At the rVV10 level, a sheet of C (two layers, parallel, C over C) shows an ionization potential of 4.31 eV.
According to HSEsol, a sheet of GaTe (2L, θ = 0°, Te-over-hollow registry) (remark: doubtful) has an ionization potential of 5.23 eV.
At the rSCAN level, ZnCdPdTi (space group Pmm2) (remark: doubtful: the average over energy may be far from the value at the Fermi level itself, and can even change the other way) shows a density of states within about 0.4 eV of the Fermi level of 0.663 states/eV per atom.
At the PET-MAD-S 1.6 (machine-learned potential) level, Zn6SSe5 (space group Cm) shows a bulk modulus of 63 GPa.
According to SevenNet-0 (machine-learned potential), WTeO6 (space group R-3) (1/1 superlattice) has a volume of 12.8 Å³/atom.
According to rev-vdW-DF2, a sheet of MoSeTe (bilayer, one layer rotated by 180°, Te at the hollow site) (remark: doubtful) has an electron affinity of 5.04 eV.
At the DFT-LDA level, a sheet of TaS2 (untwisted bilayer, S over a subsurface S site of the other layer) shows a work function of 5.34 eV.
According to GGA-PBEsol, HfTiS4 (space group Cmmm) has a formation energy of -1.34 eV/atom.